DFT results

Within PBE, cubic Co3Rh [Pm-3m, #221] is found to have a density ρ of 9.693 g/cm3, an average nearest-neighbour interatomic distance of 2.568 Å, a length of lattice vector a of 3.632 Å and a min. NN distance for Rh of 2.568 Å.
cubic Pb3Sr4 [I-43d, #220] was studied in PBE, where its density ρ equals 5.931 g/cm3, its average nearest-neighbour interatomic distance equals 3.455 Å, its length of lattice vector a equals 10.29 Å and its average distance from the Pb site to its 8 nearest neighbors equals 3.563 Å.
monoclinic ScNaSTe [P21/m, #11] (56% unlike-species pairs, Pm ordering) was studied in PBE, where its density ρ equals 3.812 g/cm3 and its average nearest-neighbour interatomic distance equals 2.772 Å.
orthorhombic WVTi2Si8 [C222, #21] was studied in r²SCAN, where its density ρ equals 5.723 g/cm3, its average nearest-neighbour interatomic distance equals 2.491 Å, its length of lattice vector a equals 8.159 Å, its lattice constant b equals 8.475 Å, its unit cell dimension c equals 4.659 Å and its average distance from the W site to its 10 nearest neighbors equals 2.661 Å.
Within PBEsol, tetragonal AgMnGe [I4/mmm, #139] is found to have a density ρ of 8.305 g/cm3, an average nearest-neighbour interatomic distance of 2.490 Å, a length of lattice vector a of 3.726 Å, a unit cell dimension c of 13.56 Å and an average distance from the Mn site to its 5 nearest neighbors of 2.602 Å.
Zn5Ge3O8 [Cm] was studied in rev-vdW-DF2, where its density ρ equals 5.461 g/cm3, its average nearest-neighbour interatomic distance equals 1.988 Å, its length of lattice vector a equals 5.696 Å, its lattice constant b equals 3.406 Å, its unit cell dimension c equals 21.09 Å and its angle β between the conventional lattice vectors a and c equals 90.82 deg.
trigonal CrCuS2 [P-3m1, #164] was studied in PBE, where its density ρ equals 4.920 g/cm3, its average nearest-neighbour interatomic distance equals 2.454 Å, its length of lattice vector a equals 3.516 Å, its unit cell dimension c equals 5.665 Å and its average distance from the Cr site to its 6 nearest neighbors equals 2.433 Å.
Within PBEsol, Sn2HfTiO6 [P4/mmm] is found to have a density ρ of 7.233 g/cm3, an average nearest-neighbour interatomic distance of 2.126 Å, a length of lattice vector a of 4.020 Å, a unit cell dimension c of 7.951 Å and an average distance from the Sn site to its 12 nearest neighbors of 2.833 Å.
Within PBE, GaAs (-1% uniaxial strain parallel to [001]) is found to have a density ρ of 5.026 g/cm3, an average nearest-neighbour interatomic distance of 2.494 Å, a minimum first-shell distance around Ga of 2.494 Å, a longest center-to-vertex distance in the Ga coordination polyhedron of 2.494 Å and an average transverse strain of 0.309 %. Experimentally, unstrained GaAs (F-43m) has a density of 5.32 g/cm³ (semi-insulating).
Within PBE, rock-salt GaN [Fm-3m, #225] is found to have a density ρ of 7.127 g/cm3, an average nearest-neighbour interatomic distance of 2.137 Å, a length of lattice vector a of 4.273 Å and a min. NN distance for Ga of 2.137 Å. As measured, GaN (hexagonal, P63mc) has a density of 6.1 g/cm³ (293 K).
Within rev-vdW-DF2, Ge3Pb5C5Sn3 [P3m1] is found to have a density ρ of 7.776 g/cm3, an average nearest-neighbour interatomic distance of 2.393 Å, a length of lattice vector a of 3.614 Å, a unit cell dimension c of 31.52 Å and a mean first-shell distance at the Pb site of 2.502 Å.
tetragonal GeSc2Se4 [I-4m2, #119] was studied in PBE, where its density ρ equals 4.767 g/cm3, its average nearest-neighbour interatomic distance equals 2.693 Å, its length of lattice vector a equals 5.512 Å, its unit cell dimension c equals 10.97 Å and its mean first-shell distance at the Se site equals 2.747 Å.
Within PBE+D3(BJ), orthorhombic MgPbBr2I2 [Pmm2, #25] is found to have a density ρ of 4.539 g/cm3, an average nearest-neighbour interatomic distance of 2.793 Å, a length of lattice vector a of 4.336 Å, a lattice constant b of 4.628 Å, a unit cell dimension c of 11.76 Å and an average distance from the Pb site to its 4 nearest neighbors of 2.993 Å.
orthorhombic NbPb2AlO6 [Pmm2, #25] was studied in r²SCAN, where its density ρ equals 8.504 g/cm3, its average nearest-neighbour interatomic distance equals 2.032 Å, its length of lattice vector a equals 3.933 Å, its lattice constant b equals 7.817 Å, its unit cell dimension c equals 4.003 Å and its average distance from the Al site to its 6 nearest neighbors equals 1.966 Å.
monoclinic PtNi2Co [P2/m, #10] was studied in PBEsol, where its density ρ equals 13.10 g/cm3, its average nearest-neighbour interatomic distance equals 2.542 Å, its length of lattice vector a equals 4.371 Å, its lattice constant b equals 2.598 Å, its unit cell dimension c equals 4.387 Å and its angle β between the conventional lattice vectors a and c equals 109.0 deg.
cubic TaBaO3 [Pm-3m, #221] was studied in PBEsol, where its density ρ equals 8.937 g/cm3, its average nearest-neighbour interatomic distance equals 2.211 Å, its length of lattice vector a equals 4.083 Å and its average distance from the Ta site to its 6 nearest neighbors equals 2.041 Å.
tetragonal ZrPbO3 [I4/mcm, #140] was studied in PBE, where its density ρ equals 8.021 g/cm3, its average nearest-neighbour interatomic distance equals 2.218 Å, its length of lattice vector a equals 5.839 Å, its unit cell dimension c equals 8.415 Å and its average distance from the Pb site to its 8 nearest neighbors equals 2.791 Å. In experiments on ZrPbO3 (Pbam), the density is 8.3 g/cm³.
orthorhombic IrPdCoFe [Pmmm, #47] was studied in PBEsol, where its density ρ equals 13.48 g/cm3, its average nearest-neighbour interatomic distance equals 2.606 Å, its length of lattice vector a equals 3.617 Å, its lattice constant b equals 3.751 Å, its unit cell dimension c equals 3.754 Å and its average distance from the Ir site to its 12 nearest neighbors equals 2.622 Å.
B1 HfN was studied in PBEsol, where its density ρ equals 14.12 g/cm3 and its length of lattice vector a equals 4.490 Å. As measured, it has a density of 14 g/cm³ and a = 4.525 Å (rock-salt).
Within PBEsol, CsAgPb2I6 [P4/mmm] is found to have a density ρ of 5.036 g/cm3, an average nearest-neighbour interatomic distance of 3.298 Å, a length of lattice vector a of 6.117 Å, a unit cell dimension c of 12.48 Å and an average distance from the Ag site to its 12 nearest neighbors of 4.015 Å.
WSi3O8 [C2] was studied in PBEsol, where its density ρ equals 3.342 g/cm3, its average nearest-neighbour interatomic distance equals 1.644 Å, its length of lattice vector a equals 7.904 Å, its lattice constant b equals 6.239 Å, its unit cell dimension c equals 7.983 Å and its angle β between the conventional lattice vectors a and c equals 91.32 deg.
Within PBEsol, monoclinic Al3Ru3Ni [Cm, #8] is found to have a density ρ of 8.100 g/cm3, an average nearest-neighbour interatomic distance of 2.499 Å, a length of lattice vector a of 10.19 Å, a lattice constant b of 2.871 Å, a unit cell dimension c of 6.368 Å and an angle β between the conventional lattice vectors a and c of 103.0 deg.
trigonal Be2HgCdSe4 [P3m1, #156] was studied in PBE, where its density ρ equals 5.763 g/cm3, its average nearest-neighbour interatomic distance equals 2.354 Å, its length of lattice vector a equals 3.994 Å, its unit cell dimension c equals 13.49 Å and its mean first-shell distance at the Se site equals 2.403 Å.
Within PBE, cubic TaZnYSrO6 [F-43m, #216] is found to have a density ρ of 6.707 g/cm3, an average nearest-neighbour interatomic distance of 2.149 Å, a length of lattice vector a of 8.009 Å and an average distance from the Y site to its 12 nearest neighbors of 2.832 Å.